Computed values

crystal  case  theory  remark  result
IrF/Ir(211)  -  RPBE//rev-vdW-DF2  the same calculation in rev-vdW-DF2 missed its lab check  formation energy relative to Ir(s), HF(g) and H2(g) -0.16 eV
amorphous SiO2 surface with an OH density of 4.1 nm⁻²  NH3 adsorbed on a full inhibitor layer of acetic acid (bound by AcOH + OH* → C2H3O2* + H2O; 3.4 per nm²), A = 1.45 nm² per cell  transition-state theory on ωB97M-V//r2SCAN+rVV10  r2SCAN+rVV10 missed its lab check on layers' densities and losses; one patch of a glass that a learned potential made; the slab has a lower form  Arrhenius activation energy of molecular desorption at 250 °C 0.38 eV; log10 of the first-order rate constant for molecular desorption in s⁻¹ at 150 °C 11.1; log10 of the first-order rate constant for molecular desorption in s⁻¹ at 250 °C 12.0; log10 of the first-order rate constant for molecular desorption in s⁻¹ at 350 °C 12.5; log10 of the first-order rate constant for molecular desorption in s⁻¹ at 450 °C 12.9
interstitial oxygen in amorphous InGaZnO4 quenched at 3 K/ps  at a site where it rests at charge 0 as a peroxide ion, with O bonded to Ga at 2.04 Å, Zn at 2.13 Å, In at 2.27 Å, and O bonded to In at 2.16 Å, In at 2.20 Å, Fermi level at the conduction band minimum, against ½O2  HSE06 (relaxed in HSE06)  a learned potential made the glass; not checked against measurements, and a related check on crystals missed; one site in one model  defect formation energy E^f[X^q] for q = -1 0.43 eV; defect formation energy E^f[X^q] for q = -2 -0.93 eV
corundum (aluminium oxide)  S at the O position, net magnetization 1 μB (q = +5), 0 μB (q = +4)  DFT (r2SCAN)  it has rearranged away from the named sites; an unsure charge correction; such barriers missed their lab check, and real ones can be far lower  classical barrier for hole capture at charge state +4 (configuration-coordinate diagram) 0.22 eV; Eb (Marcus), hole capture, q = +4 0.20 eV